DFT results

- •C≡Si3 center with O added close to the SiO2/4H-SiC{0001} interface, d = 0.9 Å into 4H-SiC, interface 2: SiO2/C-face 4H-SiC(000-1): r2SCAN (remark: one site in one model; the site was built around H, so may be tight; a lower structure may be missing; not checked against measurements) binding energy (positive if bound) relative to a free O atom (charge 0 before and after) 3.97 eV, binding energy (positive if bound) relative to a free O atom (Fermi level at the VBM of 4H-SiC) 4.21 eV, binding energy (positive if bound) relative to a free O atom (Fermi level at mid-gap of 4H-SiC) 3.97 eV
- an N vacancy with added O near the interface of Al2O3 on GaN(0001), 0.9 Å into the GaN from interface 2, the N face, (000-1), of GaN against Al2O3: HISS (remark: one site in one model; a lower state of another sort isn't counted; not checked against measurements) binding energy (positive if bound) relative to a free O atom (Fermi level at the VBM of GaN) 5.53 eV